ZrSi3Ge4 (Amm2) / DFT-PBE / density 4.017 g/cm³ / mean distance to the nearest neighbour 2.466 Å / lattice constant a 3.977 Å / lattice constant b 8.310 Å / lattice constant c 11.66 Å / mean distance from the Zr site to its 4 nearest neighbours 2.626 Å
AgSbS2 (silver antimony sulfide) (R-3m, #166) / DFT-PBE / density 5.665 g/cm³ / mean distance to the nearest neighbour 2.780 Å / lattice constant a 3.965 Å / lattice constant c 18.97 Å / mean distance from the Sb site to its 6 nearest neighbours 2.787 Å; vs lab value: AgSbS2 (miargyrite, C2/c): density = 5.26 g/cm³
CaO6SnZr2 (Pmm2, #25) / DFT-PBE / density 4.747 g/cm³ / mean distance to the nearest neighbour 2.076 Å / lattice constant a 3.892 Å / lattice constant b 8.005 Å / lattice constant c 4.909 Å / mean distance from the Ca site to its 8 nearest neighbours 2.579 Å
L10 NiPt / DFT-PBEsol / density 16.54 g/cm³ / mean distance to the nearest neighbour 2.595 Å / lattice constant a 2.680 Å / lattice constant c 3.547 Å / mean distance from the Ni site to its 12 nearest neighbours 2.624 Å
Zn2SiGeP4 (Pc) / DFT-r2SCAN / density 3.803 g/cm³ / mean distance to the nearest neighbour 2.284 Å / lattice constant a 6.250 Å / lattice constant b 6.517 Å / lattice constant c 9.851 Å / β of the conventional cell 129.3 °
fluorite-type tin dioxide (Fm-3m, #225) / DFT-r2SCAN / density 7.648 g/cm³ / mean distance to the nearest neighbour 2.199 Å / lattice constant a 5.077 Å / shortest distance from Sn to another atom 2.199 Å; vs lab value: SnO2 (tetragonal, P42/mnm): density = 7 g/cm³
Sn2Pb3SSe4 (Cm) / DFT-r2SCAN / density 7.047 g/cm³ / mean distance to the nearest neighbour 2.865 Å / lattice constant a 13.56 Å / lattice constant b 6.082 Å / lattice constant c 9.597 Å / β of the conventional cell 134.1 °
Ba2O6RuTa (P4/mmm, #123) / DFT (LDA) / density 8.497 g/cm³ / mean distance to the nearest neighbour 2.128 Å / lattice constant a 4.007 Å / mean distance from the Ru site to its 6 nearest neighbours 2.011 Å
O7Sr3Zr2 (I4/mmm, #139) / DFT-PBE / density 5.049 g/cm³ / mean distance to the nearest neighbour 2.214 Å / lattice constant a 4.168 Å / lattice constant c 21.10 Å / mean distance from the Zr site to its 6 nearest neighbours 2.090 Å
O8Sc2TaV (I-4, #82) / DFT-r2SCAN / density 5.823 g/cm³ / mean distance to the nearest neighbour 1.868 Å / lattice constant a 4.935 Å / lattice constant c 10.53 Å / mean distance from the V site to its 4 nearest neighbours 1.729 Å
AgAuInPd (P3m1, #156) / DFT-PBE / density 11.76 g/cm³ / mean distance to the nearest neighbour 2.813 Å / lattice constant a 3.101 Å / lattice constant c 8.920 Å / mean distance from the Au site to its 12 nearest neighbours 3.010 Å
InCo2Sb (P-6m2) / DFT-PBE / density 8.396 g/cm³ / mean distance to the nearest neighbour 2.523 Å / lattice constant a 4.045 Å / lattice constant c 4.948 Å / mean distance from the Co site to its 8 nearest neighbours 2.601 Å